Calculated properties

compound  theory  remark  log10(k_1/s⁻¹), forward step, T = 200 °C  log10(k_1/s⁻¹), forward step, T = 300 °C  log10(k_1/s⁻¹), forward step, T = 400 °C  log10(k_rev/s⁻¹) at 300 °C, per site at unit coverages  log10 of the reactive uptake coefficient per gas-surface collision at T = 300 °C
the reaction Mo((CH3)3CN)2(N(CH3)2)2* → Mo((CH3)3CN)(N(CH3)2)2* + (CH3)3CN* on Mo/Si-terminated tetragonal MoSi2(110)  harmonic transition-state theory on r2SCAN+rVV10//rev-vdW-DF2  the same calculation in rev-vdW-DF2 missed its lab check on barriers  7.7  8.5  9.1  -10.9  0.0